Calculated properties

1. Ru(cyclo[CCHCHCHCHCH])(chd) adsorbed on Ru(10-11), chd: 1,3-cyclohexadiene: RPBE//rev-vdW-DF2 (remark: the same calculation in rev-vdW-DF2 missed its lab check) E_form (ref. Ru(s), CH4(g), H2(g)) 13.60 eV
2. COH on the Al/Rh-terminated (110) surface of RhAl: RPBE//rev-vdW-DF2 (remark: the same calculation in rev-vdW-DF2 missed its lab check) formation energy relative to CH4(g), H2O(g) and H2(g) 2.42 eV
3. adsorbed RhCl(CO) on Rh(111): rev-vdW-DF2 (remark: this method missed its lab check) E_f [Rh(s)/CH4(g)/H2O(g)/HCl(g)/H2(g) references] 0.42 eV
4. adsorbed CH3N(CH)NH on Pt(111): rev-vdW-DF2 (remark: this method missed its lab check) formation energy relative to CH4(g), NH3(g) and H2(g) 2.97 eV
5. Ta(NH2)(HF) adsorbed on the N-terminated (10-11) surface of ε-TaN: RPBE//rev-vdW-DF2 (remark: the same calculation in rev-vdW-DF2 missed its lab check; some starts fell apart, so it may be short-lived) formation energy relative to Ta(s), HF(g), NH3(g) and H2(g) -0.37 eV
6. oxygen vacancy near the a-HfO2/a-In2O3 interface, 1.6 Å into the amorphous In2O3 from interface 2, site bonded to 4 In, E_F at the VBM of amorphous In2O3, vs. O2 molecules: HSE06 hybrid DFT (remark: one site in one model; a nearby site is lower; a lower state of another sort isn't counted; not converged with the cell's size; a lower structure may be missing; not checked against measurements) formation energy (q = +2) -2.39 eV
7. TiB2 (space group P6/mmm), neutral Ti vacancy, rich limits set by the pure elements or spontaneous vacancies, ignoring other compounds: r2SCAN meta-GGA (remark: not checked against measurements; may not be converged with the cell's size) formation energy under Ti-rich conditions 5.19 eV, formation energy under B-rich conditions 1.82 eV
8. N on O's site in amorphous In-Ga-Zn oxide (In:Ga:Zn = 3:1:1), at an O site originally bonded to Ga at 2.00 Å, In at 2.19 Å, In at 2.32 Å, In at 2.34 Å, Fermi level at the conduction band minimum, against ½N2 and ½O2: DD-PBE0 (remark: a learned potential made the glass; not checked against measurements, and a related check on crystals missed; a single hole may be bound too weakly; one site in one model) defect formation energy, q = 0 5.04 eV
9. MoCp(CO)2 adsorbed on Mo(110) precovered with 11.4 O per nm², surface cell area 1.75 nm²: r2SCAN+rVV10//rev-vdW-DF2 (remark: the same calculation in rev-vdW-DF2 missed its lab check on clean surfaces; the layer has a lower arrangement that the search missed) formation energy relative to Mo(s), CH4(g), H2O(g) and H2(g) 7.44 eV, shift in adsorption energy vs. the clean surface (positive if weaker) 1.75 eV
10. CH3CO on the Ni/Si-terminated (111) surface of NiSi: r2SCAN+rVV10//rev-vdW-DF2 (remark: the same calculation in rev-vdW-DF2 missed its lab check) formation energy relative to CH4(g), H2O(g) and H2(g) 1.09 eV
11. interstitial O in a-InGaZnO4 cooled at a rate of 3 K ps⁻¹, at a site where it rests at charge 0 as a peroxide ion, with O bonded to In at 2.19 Å, In at 2.22 Å, Zn at 2.26 Å, and O bonded to Ga at 2.10 Å, Zn at 2.11 Å, Fermi level at the conduction band minimum, against ½O2: HISS (remark: a learned potential made the glass; not checked against measurements, and a related check on crystals missed; a single hole may be bound too weakly; one site in one model) defect formation energy, q = -1 -0.24 eV
12. PF2 adsorbed at the (011) face of IrSi with Si termination (axis convention b < a < c): optB88-vdW//rev-vdW-DF2 (remark: the same calculation in rev-vdW-DF2 missed its lab check) formation energy relative to HF(g), PH3(g) and H2(g) -2.29 eV
13. BN adsorbed at the (011) face of PtSi with Si termination (axis convention b < a < c): r2SCAN+rVV10//rev-vdW-DF2 (remark: the same calculation in rev-vdW-DF2 missed its lab check) formation energy relative to BH3(g), NH3(g) and H2(g) -0.33 eV
14. amorphous indium zinc oxide (In:Zn = 1:2) with self-trapped holes forming a peroxide defect of charge +2, on atoms within a few Å of an O site at the top of the valence band, originally bonded to Zn at 1.89 Å, Zn at 2.00 Å, In at 2.17 Å, In at 2.51 Å, Fermi level at the conduction band minimum, against the perfect film: DD-PBE0 (remark: a learned potential made the glass; not checked against measurements, and a related check on crystals missed; one site in one model; includes a lasting rearrangement of the glass) defect formation energy, q = +2 3.40 eV
15. MoO2(NH3) adsorbed on Mo/N-terminated β-Mo2N(001): rev-vdW-DF2 (remark: this method missed its lab check) formation energy relative to Mo(s), NH3(g), H2O(g) and H2(g) -3.20 eV
16. Al(CH3CH(CH2)CH3)(hfac) adsorbed on Al-terminated θ-CuAl2(001), hfac: hexafluoroacetylacetonate: optB88-vdW//rev-vdW-DF2 (remark: the same calculation in rev-vdW-DF2 missed its lab check) E_f [Al(s)/CH4(g)/H2O(g)/HF(g)/H2(g) references] 7.27 eV
17. CH3C(N)NC adsorbed on Ir(111): RPBE//rev-vdW-DF2 (remark: the same calculation in rev-vdW-DF2 missed its lab check) formation energy relative to CH4(g), NH3(g) and H2(g) 5.54 eV
18. CNH on the Al/Ni-terminated (110) surface of NiAl: RPBE//rev-vdW-DF2 (remark: the same calculation in rev-vdW-DF2 missed its lab check) formation energy relative to CH4(g), NH3(g) and H2(g) 2.88 eV
19. Ti(C2H4)(CH3)Cl2* on γ-TiAl(110) with Al termination: rev-vdW-DF2 (remark: this method missed its lab check) formation energy relative to Ti(s), CH4(g), HCl(g) and H2(g) -1.93 eV
20. CH2(ads) on (Co,Si)-terminated CoSi(100) with SiCl(ads) already present at 9.4 nm⁻², surface cell area 1.17 nm²: rev-vdW-DF2 (remark: this method missed its lab check on clean surfaces; the layer rearranges into a higher form than its reference, and a lower one may exist) formation energy referenced to gas-phase CH4 and H2 1.47 eV, shift in adsorption energy vs. the clean surface (positive if weaker) 0.63 eV
21. SiH2Br on the Si/Ti-terminated C54 TiSi2(131) surface (a < b < c setting): RPBE//rev-vdW-DF2 (remark: the same calculation in rev-vdW-DF2 missed its lab check) formation energy relative to SiH4(g), HBr(g) and H2(g) -1.61 eV
22. hydrogen interstitial near the heterointerface of an amorphous ZrO2 film on amorphous Al2O3, 5.8 Å inside a-ZrO2 from interface 2, coordinated by 1 O (q = +1) or 2 Zr (q = -1), E_F = E_V of a-ZrO2, H2 molecule reference: r2SCAN meta-GGA (remark: one site in one model; not checked against measurements) formation energy (q = +1) -2.77 eV, formation energy (q = -1) 3.52 eV
23. Al(CH3) adsorbed on Al/Sc-terminated Al3Sc(111) precovered with 9.5 C per nm², 1.16 nm² cell: optB88-vdW//rev-vdW-DF2 (remark: the same calculation in rev-vdW-DF2 missed its lab check on clean surfaces; the surface itself rearranges; the layer rearranges into a higher form than its reference, and a lower one may exist; the layer has a lower arrangement that the search missed; may include a further rebuilding of the surface) E_form (ref. Al(s), CH4(g), H2(g)) -0.93 eV, shift in adsorption energy vs. the clean surface (positive if weaker) -0.89 eV
24. atomic C adsorbed on Ni-terminated δ-Ni2Si(100) (axes b < a < c): r2SCAN+rVV10//rev-vdW-DF2 (remark: the same calculation in rev-vdW-DF2 missed its lab check) formation energy referenced to gas-phase CH4 and H2 2.55 eV
25. AlH(acac) adsorbed on Cu(111), acac: acetylacetonate: rev-vdW-DF2 (remark: this method missed its lab check) formation energy relative to Al(s), CH4(g), H2O(g) and H2(g) 2.76 eV